First-principles data

According to GGA-PBEsol, HfZr2GeO8 [Amm2] (remark: doubtful) has a hole mass (harmonic mean over directions) of 1.569 m_e. At the LAK level, cubic cesium germanium tribromide [Pm-3m] shows a volume of 35.1 Å³ per atom. According to GGA-PBEsol, Na2MnCoAs2 [P-4m2] (+0.8% biaxial strain in the (110) plane) (remark: doubtful) has a density of states within about 0.2 eV of the Fermi level of 0.658 states/eV per atom, a spin polarisation near the Fermi level of -1.27 %, a largest spin moment on one atom of 2.399 μB, an energy relative to the unstrained cell of 0.657 meV/atom and a mean in-plane stress, positive in tension of 0.795 GPa. At the optB88-vdW level, InPO3 [R3m] shows a volume of 12.2 Å³ per atom.